{"formula": "Mo5Ta3", "sg": "#5", "xc": "HSE06", "calculated band gap [eV]": 0.00}
{"formula": "MoTaSi2", "sg": "#25", "xc": "PBEsol", "bulk modulus [GPa]": 202}